Calculated properties

| Compound | Space group | System | Method | Remark | Result |
|---|---|---|---|---|---|
| clean Si(001)-2×1 | - | reaction GeCl2(g) → GeCl2* (addition to dangling bonds; the Ge atom bridges the two sites) at the two atoms of one dimer (bare Si and bare Si), 2.36 nm² cell | RPBE//r2SCAN+rVV10 | not checked against measurements; other bonds change too | reaction energy relative to the separated reactants -1.44 eV |
| Sc vacancy on CrB-structured ScSi(110) with Si termination | - | unreconstructed surface, lowest-energy termination | DFT (PBEsol) | the same calculation in r2SCAN missed its lab check on pure metals' adatoms; its lowest form is 2 × Si vacancy plus Sc vacancy plus 2 × Si adatom; a lower path may exist; a lower form of the defect may exist; this ideal face wouldn't be stable in equilibrium | energy of the saddle point for diffusion perpendicular to [001] with respect to the unreconstructed defect 5.54 eV |
| GaP | F-43m, no. 216 | interstitial hydrogen atom at a (110)-oriented antiphase boundary, after an in-plane translation from the ideal structure, charge state +1, relative to its most stable bulk site | r2SCAN (VASP) | not checked against measurements | segregation energy at a site with 1 phosphorus neighbours, 4.0 Å from the fault centre 0.019 eV; segregation energy at a site with 1 phosphorus neighbours, 4.8 Å from the fault centre 0.037 eV; segregation energy at a site with 1 phosphorus neighbours, 6.8 Å from the fault centre 0.055 eV; segregation energy at a site with 1 phosphorus neighbours, 7.8 Å from the fault centre 0.048 eV; segregation energy at a site with 1 phosphorus neighbours, 8.7 Å from the fault centre 0.483 eV |
| amorphous SiO2 with 4.1 OH/nm² | - | reaction Ru(tmm)(CO)3 → Ru(tmm)(CO)2* + CO (Ru(tmm)(CO)3 = tricarbonyl(trimethylenemethane)ruthenium) at a full inhibitor layer of (3-aminopropyl)triethoxysilane (bound by APTES + H* → SiC7H18NO2* + C2H6O; 1.4 per nm²), less one molecule per cell,, 10 Pa gas pressure, 1.45 nm² cell | transition-state theory on optB88-vdW//r2SCAN+rVV10 | not checked against measurements; one patch of a glass that a learned potential made; the slab has a lower form; with estimated vibrations | decadic logarithm of the rate coefficient in s⁻¹ for reaction out of the adsorbed state at 250 °C -4.1 |